First-principles data

Q: What does HSEsol give for hexagonal CaZnGe (P6_3/mmc)?
A: The theoretical energy gap is 0.00 eV.

Q: What does HSE06 give for orthorhombic MgIn2Sc3Cu6 (Immm)?
A: The density of electronic states g(E) within roughly 0.4 eV on either side of the Fermi level is 0.379 states/eV per atom and the ΔH_mix relative to MgScCu2 (Fm-3m) and InScCu2 (Fm-3m) is 3.952 meV atom⁻¹.

Q: What does SCAN give for cubic ScRh3 (Pm-3m)?
A: The density of electronic states g(E) within roughly 0.2 eV on either side of the Fermi level is 0.859 states/eV per atom and the mean magnitude of the group velocity on the Fermi surface is 4.236 10⁵ m/s.

Q: What does MACE-MPA-0 (machine-learned potential) give for GdSnS (P4/nmm) (remark: without LO-TO splitting)?
A: The highest optical phonon frequency at Γ is 308 cm⁻¹.

Task: estimate the evGW0@r2SCAN result for tetragonal CsRbS (P4_2/mmc).
Answer: theoretical energy gap 3.48 eV

Q: What does r2SCAN give for Sr5CdO6 (C2/m)?
A: The static dielectric constant ε0 is 21.3.

Q: What does r2SCAN give for rhombohedral NiCu2In4 (R-3m)?
A: The unit-cell edge length a is 4.225 Å, the cell parameter along the c axis is 26.12 Å, the ρ is 7.959 g/cm3, the mean distance to the closest neighbouring atom is 2.559 Å, the minimum distance from Cu to its nearest neighbors is 2.417 Å and the longest Cu bond length in the first coordination shell is 2.844 Å.

Task: estimate the PBEsol result for orthorhombic In6PAs5 (C222).
Answer: mean atomic volume 27.7 Å³/atom

Task: estimate the PET-OMat-S (machine-learned potential) result for tetragonal ZrTi2InB (P4/mmm).
Answer: mean atomic volume 17.7 Å³/atom

Task: estimate the rigid-ion Morse (force field) result for Zn2SnSiO6 (R3).
Answer: second-order elastic constant C44 88.99 GPa, Poisson's ratio (Hill) 0.308, isotropic aggregate VP 7.413 km s⁻¹, transverse wave speed cT in a polycrystalline solid 3.905 km s⁻¹ and elastic-constant Debye temperature TD 606.2 K

Task: estimate the optB88-vdW result for L10 NiPd (P4/mmm).
Answer: density of electronic states g(E) within roughly 0.2 eV on either side of the Fermi level 1.650 states/eV per atom, mean magnitude of the group velocity on the Fermi surface 2.712 10⁵ m/s, spin polarisation near the Fermi level -76.09 % and largest single-site spin moment (m_max) 0.774 μ_B

Q: What does N12 give for trigonal TaSi2C3 (P3m1)?
A: The mean atomic volume is 11.2 Å³/atom.

Q: What does HSE06 give for FrPdH (Cmcm)?
A: The electron effective mass m* is 0.54 mₑ.

Task: estimate the M06-SX result for InGaBi2 (P3m1).
Answer: theoretical energy gap 0.00 eV

Experiment gives CuAlSe2 (chalcopyrite, I-42d) a bulk modulus of 84 GPa.
Task: estimate the r2SCAN result for tetragonal CuAlSe2 (P4_2/m).
Answer: compression modulus 13 GPa

Task: estimate the r2SCAN result for orthorhombic Cd3HgTe4 (Amm2).
Answer: mean atomic volume 37.2 Å³/atom